First-principles data

Task: estimate the HSE06 at r2SCAN's lattice result for a substitutional O atom in Si-I (charge +1, C2v symmetry, local vibrational mode: the 2nd highest of 2).
Answer: vibrational wavenumber in the harmonic approximation using a cell with 64 sites and a single k point 559 cm-1

Q: What does r2SCAN+rVV10 give for an unsupported (111) nanosheet comprising 5 cationic layers of orthorhombic Pca21-HfO2 (polar axis c, with 1 × (F⁻ added on the positive face and H⁺ added on the negative face) per 45 Å² cell) (remark: not checked against measurements)?
A: The average bond length of 2-fold coordinated O at the negative polar surface is 2.00 Å, the average net Bader charge of O with 2 cation neighbors at the P− surface is -1.28 e, the average bond length of 3-fold coordinated O at the negative polar surface is 2.14 Å, the average net Bader charge of O with 3 cation neighbors at the P− surface is -1.33 e, the average bond length of 4-fold coordinated O at the negative polar surface is 2.17 Å and the average net Bader charge of O with 4 cation neighbors at the P− surface is -1.33 e.

Q: What does rev-vdW-DF2 give for C6* (chain) → CCCC* + C2* on Ir(111) (chain-C6: a chain of bare carbon atoms)?
A: The dTS(C–C) of the breaking bond is 2.37 Å, the transition-state imaginary-mode wavenumber with immobile slab atoms, sign dropped is 290 cm-1, the q_Bader(ads) at the TS is -1.23 e and the ZPVE correction to the forward barrier height is -0.08 eV.

Q: What does r2SCAN+rVV10 give for an unsupported (011) nanosheet comprising 8 cationic layers of orthorhombic Pca21-Hf0.5Zr0.5O2 (polar axis c, Hf and Zr in alternate planes, with 2 H2O taken up on each face per 37 Å² cell) (remark: this method missed its lab check; includes the effect of the field from its faces' net charge; it may have no barrier to the lower form; rough, as the bare film leaves this phase; only metastable)?
A: The ΔE_ads per H2O vs. the bare slab (exothermic if negative) is -1.360 eV.

Task: estimate the transition-state theory on r2SCAN+rVV10 result for the reaction O-H* + HfCp2Cl2 → O-Hf(C5H5)Cl2* + CpH (HfCp2Cl2 = dichlorobis(cyclopentadienyl)hafnium) on a-Al2O3 slab with 7.2 surface OH per nm² (1.11 nm² cell, gas at 10 Pa) (remark: this method missed its lab check on sticking probabilities; one patch of a glass that a learned potential made; the slab has a lower form; with estimated vibrations).
Answer: log10 of the attempt frequency for reaction from the adsorbed state in s⁻¹ at 250 °C 12.4 and log10[k(250 °C)/s⁻¹] for the adsorbed precursor state reacting 3.9

Task: estimate the rev-vdW-DF2 on r2SCAN+rVV10 geometries result for single Mn atom on a pristine 2D GaS sheet, one monolayer thick and freestanding (remark: the same calculation in r2SCAN+rVV10 missed its lab check).
Answer: E_ads at the most favorable site, referenced to the isolated atom, positive for binding 1.54 eV and transition-state energy for penetration relative to the free atom -0.15 eV

Q: What does r²SCAN give for polar orthorhombic (Pca21) HfO2 with La on 3.12% of the cation sites and F on 1.56% of the anion sites (stress-free, one quasi-random Hf31LaO63F cell, uniform polarization reversal with oxygen crossing the cation planes, through Pbcm) (remark: not checked against measurements)?
A: The polarisation switching barrier is 171.3 meV per formula unit, the total energy change on polarization reversal with the dopant configuration frozen is -0.1 meV per formula unit and the spontaneous polarization Ps (half the switched charge along c) is 67.9 μC/cm2.

Task: estimate the LAK on r2SCAN geometries result for an O atom (bonded to 3 In and 1 Zn; 2.37 Å from the defect) at interstitial H (charge +1; as a hydroxyl; nearest metals In at 2.4 Å, In at 2.5 Å, In at 2.6 Å, In at 2.8 Å and In at 3.3 Å) in amorphous In-Zn oxide (In:Zn = 5:1) (remark: such values missed their lab check; a learned potential made the glass).
Answer: ¹⁷O quadrupole coupling constant (C_Q) -2.60 MHz

Q: What does rev-vdW-DF2 on r2SCAN+rVV10 geometries give for the reaction Si-Si + HCl → Si-Cl + H-Si of one molecule with one Si-Si bond in hydrogenated a-SiC containing 42 atom % H (Si40C44H60 supercell) (at one 2.28 Å bond picked for a low transition state, with the attacked Si bonded to 2 C and 2 Si, and the leaving Si to 3 C and 1 Si at angles of 103°, 112° and 117° to the bond) (remark: the same calculation in r2SCAN+rVV10 missed its lab check on reaction energies; the glass is a bond-switching model; other bonds change too)?
A: The reaction energy relative to the gas-phase molecule and the pristine glass (negative = exothermic) is 0.92 eV.

Q: What does HSE06 on r2SCAN geometries give for a Zn atom (bonded to 4 O; 3.88 Å from the defect) at interstitial H (charge -1; as H on metal; nearest metals Zn at 1.6 Å, Zn at 1.7 Å, In at 2.3 Å, Ga at 3.3 Å and Zn at 3.5 Å) in low-density a-InGaZnO4 (ρ = 5.53 g/cm³) (remark: such values missed their lab check; a learned potential made the glass; usually not the lowest form at this charge; the sign means little, as η is near 1)?
A: The C_Q(⁶⁷Zn) is 18.7 MHz.

Task: estimate the RPBE//rev-vdW-DF2 result for cyclo[C(CHCH2)CHCHCHCHCH] adsorbed on Ru(10-15) (remark: the same calculation in rev-vdW-DF2 missed its lab check on binding energies).
Answer: harmonic free energy of adsorption at 10 Pa and 200 °C -0.42 eV, harmonic free energy of adsorption at 10 Pa and 300 °C -0.11 eV and harmonic free energy of adsorption at 10 Pa and 400 °C 0.19 eV

Q: What does transition-state theory on rev-vdW-DF2//r2SCAN+rVV10 give for the reaction [CHO2]* + MoCl5 → Cl* + [CHO2]MoCl4* at a full inhibitor layer of HCOOH (bound by HCOOH → CHO2* + ½ H2; 7.4 per nm²) on bare W(110) (1.48 nm² cell, gas at 10 Pa) (remark: not checked against measurements; with estimated vibrations)?
A: The Arrhenius parameter Ea for the rate constant from the adsorbed state at 400 °C is 1.56 eV, the log10[k(400 °C)/s⁻¹] for the adsorbed precursor state reacting is 1.5, the log10 of the backward rate constant (s⁻¹) at 400 °C is 5.6 and the log10(forward TOF / s⁻¹) at 400 °C, without the back reaction is -0.5.

Q: What does B2GP-PLYP-D3(BJ)//ωB97X-D3(BJ) give for the vapor-phase elimination of atomic F from SiF(OSiH3) to give Si(OSiH3) (remark: not checked against measurements)?
A: The bond dissociation energy at 0 K is 6.49 eV.

Q: What does RPBE give for Ta (Im-3m, No. 229) (under a constant hydrostatic pressure of 4 GPa, in shear on (112) along [-1-11], other stresses relaxed, stress and strain counted from the hydrostatic state) (remark: not checked against measurements; in r2SCAN an instability sets in before the peak)?
A: The theoretical strength in shear τth (first local maximum of the Cauchy stress) is 6.42 GPa and the shear strain (engineering) at peak stress is 19.3 %.

Task: estimate the optB88-vdW//rev-vdW-DF2 result for the reaction cyclo[C(CCH2)CCHCHCH]* → cyclo[CCCHCHCH]* + CH2C* on Si-terminated NiSi2(111) (remark: the same calculation in rev-vdW-DF2 missed its lab check).
Answer: reaction barrier measured from the adsorbed reactant 1.61 eV

Task: estimate the HSE06-D3(BJ)//r2SCAN+rVV10 result for the reaction OctSH → C8H17S* + H* (by S-H scission, opening one of the surface's Si-N bonds; OctSH = 1-octanethiol) on amorphous Si3N4 with 4.3 NH2 and 4.3 NH per nm² (2.33 nm² cell) (remark: not checked against measurements; its edge-sharing tetrahedra may be unusually reactive; one patch of a glass that a learned potential made; the slab has a lower form).
Answer: reaction energy from the separated reactants to the adsorbed products -0.81 eV

Q: What does PBEsol ΔSCF on r2SCAN+rVV10 geometries give for a surface N atom (bonded to 3 Al, and to Al of the adsorbate; level with the adsorbate-free surface's top heavy atom) beside intact adsorbed AlMe3 on bare AlN (10-10) substrate (coverage 1.08 per nm²) (remark: its lab check passed, but had no case like this; at best metastable, as a reacted form is lower)?
A: The EB(N 1s) (adsorbate-free surface E_vac = 0, calibrated to one experimental line) is 401.21 eV and the ΔBE(N 1s) vs. the substrate peak is -0.14 eV.

Task: estimate the r2SCAN+rVV10 result for one Cs atom on free-standing graphene with a divacancy (where it lands, in a periodic sheet of 70 atoms).
Answer: work function of the atom-bearing side 3.16 eV

Task: estimate the DD-PBE0 on HSE06 geometries result for substitutional Cu on the Ga site in β-Ga2O3 (charge 0, spin 1, on the Ga site with 6 O at a mean 2.00 Å, about Cs symmetry, nucleus: O with 3 Ga at 1.87 to 2.08 Å and 1 Cu at 1.98 Å, 1.98 Å from the atom with the most spin) (remark: the sign means little, as η is near 1).
Answer: nuclear quadrupole coupling constant of ¹⁷O 2.14 MHz

Task: estimate the PBEsol + Boltzmann transport with a constant relaxation time result for MgZn2-type Os2Sc (r2SCAN structure) (remark: the same calculation in r2SCAN missed its lab check on Hall coefficients for a constant mean free path; a component's sign depends on the scattering that is assumed; so anisotropic that a polycrystal's value can lie far from the mean).
Answer: ordinary RH at 295 K (H ∥ a, low-field limit, negative if electron-like) 0.903 ×10⁻¹⁰ m³/C, RH (ordinary, B → 0, B ∥ c, T = 295 K, negative if electron-like) -1.89 ×10⁻¹⁰ m³/C and ordinary ⟨RH⟩ (295 K, B → 0, orientation average) -0.026 ×10⁻¹⁰ m³/C

Task: estimate the HSE06 at r2SCAN's lattice result for F on O's site next to a vacancy of Hf in HfSiO4 (I41/amd) (charge -3, Cs symmetry, local vibrational mode: the only one, mainly a stretch of Si-F, in a phonon gap) (remark: its lab check passed, but had no case like this).
Answer: harmonic vibrational frequency 838 cm-1

Task: estimate the GGA-PBEsol result for randomly distributed Pt vacancies in PtSi (Pnma, No. 62) (12.0 per 100 lattice sites, or 24% of the Pt sites) (remark: the perfect host distorts too; part may come from the host's own distortion; a cell changed shape, which a film might not allow).
Answer: RMS atomic displacement from lattice sites 0.28 Å and largest principal strain against the perfect crystal at equal volume (in any cell, uncertain by up to 2 points) 4.2 %

Q: What does r2SCAN+rVV10 give for perovskite (SrTiO3)_4 containing 1 Sr-site La and 1 Ti-site Al (lowest arrangement found, (001) film at -3% biaxial strain, space group P2) (remark: not checked against measurements; for one orientation of the dopants)?
A: The E(strained) − E(stress-free) is 92.6 meV per formula unit and the average in-plane normal stress (positive in tension) is -10.0 GPa.

Q: What does DLPNO-CCSD(T)/CBS//B3LYP-D4 plus ωB97M-V/SMD solvation give for the Ga-P hydrolysis step in acidic wet etching of GaP (modeled by the Ga(OH)2(H2O)-PH2 cluster) with aqueous H3O⁺ (3 further explicit waters, etchant at 1 mol/L, hydrolysis) (remark: this method missed its lab check; in ωB97M-V/SMD it lies below a neighboring minimum, so is no barrier from that side; includes the metal's uptake of water; the metal may hold too few waters)?
A: The ΔG of TS2 vs. separated reactants (Ga–P cleavage, 25 °C) is 4.3 kJ/mol.

Q: What does RPBE give for a single Ti adatom on Co(0001) (unreacted with the surface) (remark: the same calculation in r2SCAN+rVV10 missed its lab check)?
A: The energy gain on adsorption of an isolated atom, E(slab) + E(free atom) − E(adatom/slab) is 4.79 eV.

Task: estimate the r2SCAN+rVV10 with PBEsol's Born charges and ε∞ result for perovskite-type SrHfO3 ((110) film at +2% biaxial strain, space group Pnma, pseudocubic axes a ≤ b, single domain at 0 K and fixed strain) (remark: not checked against measurements).
Answer: isotropic average of the static dielectric tensor 31.8, total (electronic + ionic) out-of-plane dielectric constant 26.6, a-axis static dielectric constant 28.9, static relative permittivity along the b axis 28.9 and static εr along c 37.8

Q: What does PBEsol ΔSCF on r2SCAN+rVV10 geometries give for a surface Mo atom (bonded to 10 Mo, and to N and Hf of the adsorbate; 0.2 Å above the adsorbate-free surface's top heavy atom) beside the adsorbed product of the step Hf(NMe2)4 → Hf(NMe2)3* + NMe2* on bare Mo(110) (coverage 0.89 per nm²) (remark: its lab check passed, but had no case like this; the product may have lower forms)?
A: The Mo 3d5/2 core-level binding energy relative to EF (calibrated against one experimental peak) is 227.85 eV and the ΔBE(Mo 3d5/2) vs. the substrate peak is -0.05 eV.

Q: What does ωB97X-D3(BJ) give for the abstraction reaction GeCl4 + SiCl3 → GeCl3 + SiCl4 in the gas phase?
A: The Δ‡S at 298 K and 1 bar (doublet PES, referenced to separated reactants) is -142.0 J/(mol K) and the zero-point vibrational energy contribution to the enthalpy of activation from separated reactants along the doublet path is -0.9 kJ/mol.

Q: What does rev-vdW-DF2 give for SiI2OCH(CH3)2(a) → CH3CH(CH3)O(a) + SiI2(a) on the Si-terminated (111) surface of TiSi2 with the C54 structure?
A: The dTS(O-Si), breaking bond is 3.35 Å, the transition-state imaginary-mode wavenumber with immobile slab atoms, sign dropped is 75 cm-1, the q_Bader(ads) at the TS is -1.07 e and the ZPVE correction to the forward barrier height is -0.02 eV.

Task: estimate the HSE result for P in an interstitial position in Al7BN8 (Cm, No. 8) (an ordered alloy).
Answer: nearest-neighbor P-N distance (charge state +3) 1.67 Å, nearest-neighbor P-N distance (charge state +1) 1.76 Å, nearest-neighbor P-B distance (charge state 0) 1.82 Å, nearest-neighbor P-B distance (charge state -1) 1.84 Å and nearest-neighbor P-B distance (charge state -3) 1.94 Å

Q: What does harmonic transition-state theory on rev-vdW-DF2 give for the reaction Al(N(CH3)2)2(iPr-amd)* → Al(N(CH3)2)2* + iPr-amd* on Al-terminated θ-CuAl2(001) (iPr-amd: N,N'-diisopropylacetamidinate) (remark: this method missed its lab check on barriers; the surface itself rearranges; a much lower path may exist; DFT didn't follow the whole path)?
A: The log10 of the rate constant of the forward reaction in s⁻¹ at 200 °C is -9.2, the log10 of the rate constant of the forward reaction in s⁻¹ at 300 °C is -5.2, the log10 of the rate constant of the forward reaction in s⁻¹ at 400 °C is -2.5, the log10 of the reverse rate coefficient in s⁻¹ per surface site at 300 °C, for unit coverages of the reacting species is -8.3 and the log10 of the probability of reaction per surface impingement from the gas at 300 °C is -9.0.

Q: What does rev-vdW-DF2 give for Re on Hf's site in free-standing monolayer 1T-HfS2?
A: The ground-state charge for electron chemical potential at midgap is 0.00 e.